{"formula": "amorphous SiO₂ with an areal fluorine density of 4.1 atoms/nm²", "case": "etch step (*O)2SiF2 + HF(g) + HF(g) → (*O)SiF3 + *OH + HF(g) (HF breaking the Si-O back bond, with a second HF as the proton's relay; once the site has reacted with 1 HF), Si site with initial bond lengths Si-F 1.56, 1.57 Å and Si-O 1.60, 1.60 Å, breaking the 1.60 Å bond, 1.45 nm² cell", "xc": "r²SCAN+rVV10", "remark": "one patch of a glass that a learned potential made; one site of one small amorphous model; the surface is metastable, as it has a lower form", "Si-F distance at the transition state (a bond that the reaction forms) [Å]": 1.88, "F-H distance at the transition state (a bond that the reaction forms) [Å]": 1.20, "O-H distance at the transition state (a bond that the reaction forms) [Å]": 1.19, "F-H distance at the TS (shorter of the two bonds cleaved) [Å]": 1.10, "F···H distance in the TS, longer of the two bonds that break [Å]": 1.17, "silicon–oxygen separation in the transition state for the bond that breaks [Å]": 1.73}